PBEsol+SOC run on AgPdLi2 (Fm-3m, no. 225) finished: calculated E_gap = 0.0 eV
AM05 run on Ba2TiTaO6 (P4/mmm) finished: calculated E_gap = 0.0 eV
HSE06 hybrid DFT run on GaS, sheet finished: calculated E_gap = 3.4 eV
HSE06 hybrid DFT run on Lu2O3 (P-3m1, no. 164) finished: calculated E_gap = 6.0 eV [experiment: Lu2O3 (cubic, Ia-3): band gap 5.8 eV]
HSE06 hybrid DFT run on La2ScAlS6 (P4/mmm) finished: calculated E_gap = 1.7 eV
DFT (PBEsol) run on NiIr7 (C2/m, no. 12), biaxial ε∥ = -1.2%, (100) plane finished: calculated E_gap = 0.0 eV
r2SCAN meta-GGA run on CsGeI2Br (Pmmm), -1% biaxial strain in the (001) plane finished: calculated E_gap = 1.8 eV
GW (G0W0@PBEsol) run on Al4Se3S (P3m1) finished: calculated E_gap = 2.1 eV
HSE06@PBE run on Li2GeMoO6 (R-3), at 4 GPa finished: calculated E_gap = 4.1 eV
GFN1-xTB (tight binding) run on WSeS, 2D form finished: calculated E_gap = 2.1 eV
r2SCAN0 run on CdZnTe2 (P3m1), -1% biaxial strain in the (0001) plane finished: calculated E_gap = 2.5 eV
TPSS run on TiZr2GeO8 (Cm, no. 8), biaxial ε∥ = +1%, (100) plane finished: calculated E_gap = 3.2 eV